First-principles data

With r2SCAN meta-GGA, we obtain for a Ti2Ru3Ni2Al3(110) slab (P4mm, tetragonal) (6.4 Å slab) an average nearest-neighbor distance of 2.510 angstrom, a film thickness measured between the outermost atomic centers of 4.399 angstrom and a closest atom–atom distance of 2.394 angstrom.
Calculations on a KTlO(010) slab (C2/m, monoclinic) (7.2 Å slab) with HSE06 hybrid DFT yield an average nearest-neighbor distance of 2.388 angstrom, a film thickness measured between the outermost atomic centers of 6.022 angstrom and a closest atom–atom distance of 2.216 angstrom.
Calculations on a Sc4PS4(110) slab (I4/m, tetragonal) (5.8 Å slab) with r2SCAN meta-GGA yield an average nearest-neighbor distance of 2.478 angstrom, a film thickness measured between the outermost atomic centers of 5.395 angstrom and a closest atom–atom distance of 2.436 angstrom.
Calculations on a MnP-type PdSi(110) slab (5.8 Å slab) with r2SCAN meta-GGA yield an average nearest-neighbor distance of 2.340 angstrom, a film thickness measured between the outermost atomic centers of 4.967 angstrom and a closest atom–atom distance of 2.285 angstrom.
Calculations on the (010) surface of InGaPAs (Pmm2) (14.2 Å film) with HSE06 hybrid DFT yield an average nearest-neighbor distance of 2.468 angstrom, a film thickness measured between the outermost atomic centers of 12.70 angstrom and a closest atom–atom distance of 2.343 angstrom.
With r2SCAN meta-GGA, we obtain for a MnFe2F8(101) slab (I-42m, tetragonal) (4.3 Å slab) (remark: not the ground state) an average nearest-neighbor distance of 1.858 angstrom, a film thickness measured between the outermost atomic centers of 4.781 angstrom and a closest atom–atom distance of 1.758 angstrom.
Calculations on a LaCo2As2(101) slab (I4/mmm, tetragonal) (7.5 Å slab) with GGA-PBEsol yield an average nearest-neighbor distance of 2.404 angstrom, a film thickness measured between the outermost atomic centers of 6.437 angstrom and a closest atom–atom distance of 2.223 angstrom.
With r2SCAN meta-GGA, we obtain for a BaYPt2(110) slab (P4/mmm, tetragonal) (5.0 Å slab) an average nearest-neighbor distance of 2.858 angstrom, a film thickness measured between the outermost atomic centers of 3.011 angstrom and a closest atom–atom distance of 2.712 angstrom.
With r2SCAN meta-GGA, we obtain for a Ta6Ru7(10-11) slab (R-3m, rhombohedral) (13.1 Å slab) an average nearest-neighbor distance of 2.583 angstrom, a film thickness measured between the outermost atomic centers of 12.63 angstrom and a closest atom–atom distance of 2.456 angstrom.
With GGA-PBEsol, we obtain for a Zr5VRu4(110) slab (P4/mmm, tetragonal) (6.8 Å slab) (remark: doubtful) an average nearest-neighbor distance of 2.716 angstrom, a film thickness measured between the outermost atomic centers of 4.646 angstrom and a closest atom–atom distance of 2.637 angstrom.
Calculations on an AgInZrTe3(010) slab (P21/m, monoclinic) (10.2 Å slab) with GGA-PBEsol yield an average nearest-neighbor distance of 2.815 angstrom, a film thickness measured between the outermost atomic centers of 10.02 angstrom and a closest atom–atom distance of 2.654 angstrom.
Calculations on the (110) surface of Ru2Co2CuAl5 (P4/mmm) (4.2 Å film) with GGA-PBEsol yield an average nearest-neighbor distance of 2.470 angstrom, a film thickness measured between the outermost atomic centers of 2.263 angstrom and a closest atom–atom distance of 2.419 angstrom.
Calculations on the (10-10) surface of Hf2IrAl3 (P63/mmc) (4.5 Å film) with r2SCAN meta-GGA yield an average nearest-neighbor distance of 2.707 angstrom, a film thickness measured between the outermost atomic centers of 3.199 angstrom and a closest atom–atom distance of 2.556 angstrom.
Calculations on the (100) surface of K2CN2 (C2/m) (5.4 Å film) with HSE06 hybrid DFT yield an average nearest-neighbor distance of 1.878 angstrom, a film thickness measured between the outermost atomic centers of 3.102 angstrom and a closest atom–atom distance of 1.234 angstrom.
With r2SCAN meta-GGA, we obtain for the (11-20) surface of Ti3NiS6 (R-3) (8.6 Å film) an average nearest-neighbor distance of 2.322 angstrom, a film thickness measured between the outermost atomic centers of 8.436 angstrom and a closest atom–atom distance of 2.279 angstrom.
With r2SCAN meta-GGA, we obtain for a MgCu2SiSe4(100) slab (I-42m, tetragonal) (5.7 Å slab) an average nearest-neighbor distance of 2.328 angstrom, a film thickness measured between the outermost atomic centers of 5.312 angstrom and a closest atom–atom distance of 2.288 angstrom.
With r2SCAN meta-GGA, we obtain for the (11-20) surface of La2NiCuO6 (R-3) (8.2 Å film) an average nearest-neighbor distance of 1.973 angstrom, a film thickness measured between the outermost atomic centers of 7.475 angstrom and a closest atom–atom distance of 1.808 angstrom.
With r2SCAN meta-GGA, we obtain for an InMnVF6(11-20) slab (P312, trigonal) (11.0 Å slab) an average nearest-neighbor distance of 1.994 angstrom, a film thickness measured between the outermost atomic centers of 10.08 angstrom and a closest atom–atom distance of 1.834 angstrom.
Calculations on a Nb5CrMn4(110) slab (P4/mmm, tetragonal) (6.4 Å slab) with r2SCAN meta-GGA yield an average nearest-neighbor distance of 2.623 angstrom, a film thickness measured between the outermost atomic centers of 4.726 angstrom and a closest atom–atom distance of 2.596 angstrom.
Calculations on the (10-10) surface of CoPdSb2 (P-3m1) (10.3 Å film) with r2SCAN meta-GGA yield an average nearest-neighbor distance of 2.545 angstrom, a film thickness measured between the outermost atomic centers of 8.918 angstrom and a closest atom–atom distance of 2.471 angstrom.
Calculations on a Pt4PdZn5(101) slab (P4/mmm, tetragonal) (11.2 Å slab) with r2SCAN meta-GGA yield an average nearest-neighbor distance of 2.592 angstrom, a film thickness measured between the outermost atomic centers of 10.60 angstrom and a closest atom–atom distance of 2.535 angstrom.
Calculations on a PdSn(11-20) slab (P63/mmc, hexagonal) (6.1 Å slab) with r2SCAN meta-GGA yield an average nearest-neighbor distance of 2.677 angstrom, a film thickness measured between the outermost atomic centers of 3.952 angstrom and a closest atom–atom distance of 2.664 angstrom.
Calculations on a (100)-oriented film of InAlO3 (approximately 10 Å thick, indexed in the ordered unit cell, with Se on the outermost O sites) with GGA-PBEsol yield an average nearest-neighbor distance of 1.985 angstrom, a distance between the outermost atomic planes of 11.35 angstrom and a distance from a substituted site to the nearest host atom in the film of 2.500 angstrom.
Calculations on a Ca2Cu3Zn(10-10) slab (P63/mmc, hexagonal) (4.6 Å slab) with r2SCAN meta-GGA yield an average nearest-neighbor distance of 2.610 angstrom, a film thickness measured between the outermost atomic centers of 3.442 angstrom and a closest atom–atom distance of 2.342 angstrom.
Calculations on the (110) surface of Hf2Ru (P4/mmm) (6.8 Å film) with r2SCAN meta-GGA yield an average nearest-neighbor distance of 2.758 angstrom, a film thickness measured between the outermost atomic centers of 4.604 angstrom and a closest atom–atom distance of 2.662 angstrom.
With GGA-PBEsol, we obtain for a (0001) film of Mg3YSc3 (about 13 Å thick (on the ordered crystal's own axes), with In for the outermost Mg) an average nearest-neighbor distance of 3.048 angstrom, a distance between the outermost atomic planes of 10.78 angstrom and a distance from a substituted site to the nearest host atom in the film of 2.978 angstrom.
With r2SCAN+D3(BJ), we obtain for a sheet of ThBrCl (P21/m) (2 layers) an average nearest-neighbor distance of 2.937 angstrom, a distance between the outermost atomic planes of 11.72 angstrom and an average spacing between adjacent layers of 7.373 angstrom.
Calculations on the (100) surface of YScGa (P4/nmm) (12.7 Å film) with r2SCAN meta-GGA yield an average nearest-neighbor distance of 2.897 angstrom, a film thickness measured between the outermost atomic centers of 10.72 angstrom and a closest atom–atom distance of 2.744 angstrom.
Calculations on a WSnS3Se(110) slab (Imm2, orthorhombic) (10.2 Å slab) with r2SCAN meta-GGA yield an average nearest-neighbor distance of 2.411 angstrom, a film thickness measured between the outermost atomic centers of 8.200 angstrom and a closest atom–atom distance of 2.257 angstrom.
Calculations on a ZrNb3CN3(11-20) slab (P3m1, trigonal) (4.6 Å slab) with r2SCAN meta-GGA yield an average nearest-neighbor distance of 2.035 angstrom, a film thickness measured between the outermost atomic centers of 3.029 angstrom and a closest atom–atom distance of 1.937 angstrom.
Calculations on a Cu2Al(001) slab (Cmcm, orthorhombic) (10.6 Å slab) with r2SCAN meta-GGA yield an average nearest-neighbor distance of 2.528 angstrom, a film thickness measured between the outermost atomic centers of 8.704 angstrom and a closest atom–atom distance of 2.516 angstrom.
With r2SCAN meta-GGA, we obtain for the (010) surface of Ag3InSn2 (Cmcm) (12.8 Å film) an average nearest-neighbor distance of 2.850 angstrom, a film thickness measured between the outermost atomic centers of 12.39 angstrom and a closest atom–atom distance of 2.792 angstrom.